Computed values

orthorhombic intermetallic Pt₅ZnAl₂ in Cmmm, orthorhombic, in the Ni₅ZnAl₂ lattice
functional: GGA-PBEsol
density of states within about 0.2 eV of the Fermi level: 0.121 states/eV per atom